Simulation summary

1. NbW (Cmmm), (010) surface, 9.0 Å film: LDA electronic DOS in a window of about ±0.2 eV centered on the Fermi energy 0.867 states/eV per atom
2. GeSiCSn(11-20) surface (No. 160), 5.6 Å thick: PBEsol electronic DOS in a window of about ±0.2 eV centered on the Fermi energy 0.425 states/eV per atom
3. rock-salt CdSe(110) surface, 6.0 Å thick: PBE electronic DOS in a window of about ±0.2 eV centered on the Fermi energy 0.336 states/eV per atom
4. Ti2GeSi3 (C2), (100) surface, 4.2 Å film: PBE electronic DOS in a window of about ±0.2 eV centered on the Fermi energy 0.648 states/eV per atom
5. InPb4Te5 (I4/mmm): PBEsol electronic DOS in a window of about ±0.2 eV centered on the Fermi energy 0.162 states/eV per atom
6. PtCuSn2 (No. 164): PBEsol electronic DOS in a window of about ±0.2 eV centered on the Fermi energy 0.349 states/eV per atom, mean Fermi speed 9.360 10⁵ m/s
7. ZrNbCN (P4/mmm), (110) surface, 9.1 Å film: rSCAN electronic DOS in a window of about ±0.2 eV centered on the Fermi energy 0.387 states/eV per atom
8. NiAuSn2 (P-3m1), (11-20) surface, 12.5 Å film: r²SCAN electronic DOS in a window of about ±0.2 eV centered on the Fermi energy 0.568 states/eV per atom
9. fcc Ca(110) surface, 5.8 Å thick: WC electronic DOS in a window of about ±0.2 eV centered on the Fermi energy 1.608 states/eV per atom
10. TaCo2Cu(11-20) surface (No. 156), 5.3 Å thick: PBEsol electronic DOS in a window of about ±0.2 eV centered on the Fermi energy 1.134 states/eV per atom, spin polarisation near the Fermi level -22.45 %, largest local spin magnetic moment μ_spin 1.692 Bohr magnetons
11. CuO, (101) film, approx. thickness 8 Å, S instead of the outermost O: PBEsol electronic DOS in a window of about ±0.2 eV centered on the Fermi energy 0.457 states/eV per atom, spin polarisation near the Fermi level 3.38 %, largest local spin magnetic moment μ_spin 0.291 Bohr magnetons
12. CoWP (Pnma), (001) surface, 10.0 Å film: vdW-DF (remark: doubtful: the average over energy may be far from the value at the Fermi level itself, and can even change the other way) electronic DOS in a window of about ±0.2 eV centered on the Fermi energy 0.614 states/eV per atom
13. CrMoCN (No. 156): r²SCAN (remark: doubtful) electronic DOS in a window of about ±0.2 eV centered on the Fermi energy 0.503 states/eV per atom, mean Fermi speed 4.059 10⁵ m/s
14. ZrTiSe4 (P2/m), sheet, 2 layers: r²SCAN (remark: doubtful) electronic DOS in a window of about ±0.2 eV centered on the Fermi energy 0.106 states/eV per atom
15. TaSSe (No. 186): LDA electronic DOS in a window of about ±0.2 eV centered on the Fermi energy 0.763 states/eV per atom
16. TaNbC(11-20) surface (No. 156), 6.2 Å thick: r²SCAN electronic DOS in a window of about ±0.2 eV centered on the Fermi energy 0.853 states/eV per atom